Simulation summary

[HSE] sulvanite-type copper tantalum sulfide, temperature: 300: κL along the highest-κL direction (BTE, HSE06, 300 K) = 4.95 W/m-K, directionally averaged lattice thermal conductivity κL of the isotopically pure crystal at 300 K from the HSE06 phonon BTE = 4.97 W/m-K, proportion of heat-carrying phonon scattering due to 4-phonon interactions at 300 K (Peierls-Boltzmann equation, HSE06 hybrid functional) = 13.0 %, cutoff MFP giving half of the total lattice thermal conductivity at 300 K by the BTE with the HSE06 hybrid functional = 148.2 nm, a-axis lattice thermal conductivity at 300 K (BTE, HSE06) = 4.95 W/m-K, κL along b at 300 K (BTE, HSE06) = 4.95 W/m-K
[r²SCAN+rVV10] CsSrAsSe4 (Pnma): elastic shear modulus = 7.3 GPa, elastic modulus = 19.3 GPa
[r²SCAN] zircon-type yttrium arsenate (I41/amd), temperature: 300: lattice thermal conductivity along the c axis at 300 K (BTE, r2SCAN) = 17.84 W/m-K, κ_lat/α_linear (r2SCAN, 300 K) = 3.50 MW/m
[r²SCAN+rVV10] C19H52Br (Pmm2): bulk resistivity times mean free path, ρ0λ = 99.8 10⁻¹⁶ Ω m², ρ0λ along the optimal transport axis = 46.4 10⁻¹⁶ Ω m², signed spin polarisation of the current (majority +, minority −) = 0.00 %
[r²SCAN] LuInN2 (P3m1): D_calc = 9.02 g/cm^3, signed distance to the hull of all other phases (positive above) = 129 meV per atom, cohesive energy per atom = 5.03 eV/atom
[r²SCAN+rVV10] Hg2GeSe4 (P-42m), (001) slab: E_vac − E_VBM = 5.70 eV
[r²SCAN] Ag6Ge6Sb5AsSe18 (P1), (1-20) slab: surface formation energy = 0.26 J/m^2
[AMSET without the carriers' screening of phonons (r²SCAN's bands fitted to HSE06's, with spin-orbit coupling)] Au3InO6 (C2/m), temperature: 900, bands: hse06, carriers: electrons, doping: 19: thermoelectric power from AMSET for 10¹⁹ electrons/cm³ at 900 K = -524 μV/K, n-type PF_max at 900 K calculated with AMSET = 7.9 μW/(cm K²), AMSET power factor at 900 K and optimal electron doping along the most favourable axis = 12.4 μW/(cm K²), ratio of the maximum n-type power factor along the best axis to the worst-axis power factor at the same carrier concentration (AMSET, 900 K) = 5.9, maximum n-type thermoelectric figure of merit at 900 K for an assumed κL = 0.57